gas-phase reaction SiMe → Si + Me / a collision-limit estimate on r2SCAN-D4//PBE0-D3(BJ) (remark: not checked against measurements) / log10 k∞ (s⁻¹), upper bound, 200 °C -14.8 / log10 k∞ (s⁻¹), upper bound, 300 °C -9.4 / log10 k∞ (s⁻¹), upper bound, 400 °C -5.6